When rhombohedral ordered Zr0.25Ti0.75C (R-3m, no. 166) (spin-orbit: if heavy) is calculated with r²SCAN, the minimum over directions of the phonon-limited resistivity ρ at 300 K (r2SCAN, with SOC correction if any) is 13.59 uOhm cm, the r2SCAN electrical resistivity anisotropy ratio (max/min, including any SOC correction) is 1.08, the phonon-limited resistivity at 77 K from the Ziman formula (r2SCAN, including any spin-orbit correction) is 0.58 uOhm cm, the temperature coefficient of resistivity (TCR) due to electron-phonon scattering at 300 K is 0.533 % per K, the electron Drude lifetime τ_D at T = 300 K from r2SCAN, with spin–orbit correction if any is 25.2 fs and the r2SCAN plasma energy including any spin-orbit correction is 3.68 eV.
We ran a learned potential, Reuss's bound at 300 K, on a structure that the potential relaxed and DFT didn't on cubic Fe15Ga8Sc6 (Fm-3m, no. 225) and found that its Reuss bulk modulus at 300 K from a machine-learning interatomic potential is 97.3 GPa.
When INaO3 (Pnma) is measured, the density is 4.3 g/cm³. We ran r²SCAN on orthorhombic INaO3 (Pnma, no. 62) and found that its mass per unit volume is 4.45 g/cm^3, its decomposition energy (negative if stable) is -95 meV per atom and its cohesive energy of the solid is 3.13 eV/atom.
We ran r2SCAN+U on cubic In2Ni2O7 (Fd-3m, no. 227) and found that its total magnetic moment per atom is 0.00 μ_B/atom.
When tetragonal GeIn2N4Zn (I-42m, no. 121) is calculated with r2SCAN+rVV10, the total magnetic moment per atom is 0.00 μ_B/atom.
We ran r²SCAN on tetragonal ordered Hf0.5Zr0.5Au2 (P4/mmm, no. 123) and found that its mass per unit volume is 15.77 g/cm^3, its decomposition energy (negative if stable) is 0 meV per atom, its cohesive energy of the solid is 4.91 eV/atom and its electronic density of states at the Fermi level N(E_F) is 0.39 per eV per atom.
We ran r²SCAN on the (100) surface of orthorhombic CsCuGeSe3 (P2221, no. 17) and found that its surface energy per unit area is 0.16 J/m².
In the lab, Cs2SnTe4 (orthorhombic) shows a density of 5.04 g/cm³ (single crystal, calculated from lattice parameters, X-ray). We ran r2SCAN+rVV10 on monoclinic Cs2SnTe4 (C2, no. 5) and found that its mass per unit volume is 4.47 g/cm^3, its decomposition energy (negative if stable) is 103 meV per atom and its cohesive energy of the solid is 2.82 eV/atom.